Calculated properties

crystal  space group  theory  density of states within about 0.4 eV of the Fermi level [states/eV per atom]  highest zone-centre vibration of the computed cell [cm⁻¹]  energy of mixing from W4Mo and W4Nb in the I4/m structure [meV/atom]
W₈NbMo  P-1, #2  r2SCAN meta-GGA  0.416  275.6  -1.517